Crystal & Symmetry & System & expt. & Functional & Remark & Largest single-site spin moment (m_max) [μ_B] \\
\hline
MnBiSbTe4 & R3m & - & - & SCAN & - & 4.311 \\
isoferroplatinum (Pt3Fe) & - & - & ordered moment 3.3 μB (Cu3Au type, for Fe, atomically ordered, neutron diffraction) & revPBE & not the ground state & 3.284 \\
Zr2TiSiO8 & I-4m2 & Nb_{Zr} center (site 1 of 2), 1 in 6 & - & DFT (PBE) & - & 0.601 \\
AuBe5-type ZrNi5 & F-43m & Hf substituting for Zr, 1 in 4 & - & DFT (PBE) & - & 0.260 \\